At the LAK level, Si4Ge3C (space group #215) (remark: doubtful: it includes the strain energy of another functional's geometry) shows an E_mix (ref. SiC and SiGe, both F-43m) of 314.8 meV atom⁻¹.
According to PET-OMAD-S (machine-learned potential), Si4GeC3 (space group #215) has an E_mix (ref. SiC and SiGe, both F-43m) of 368.0 meV atom⁻¹.